formula  symmetry  theory  remark  magnetic moment [μB per atom]
Cr$_{2}$FeO$_{8}$Sr  P-3m1  r2SCAN meta-GGA  -  0.3
CdMnS$_{2}$  P-4m2  HSE06 hybrid DFT  not the ground state  1.2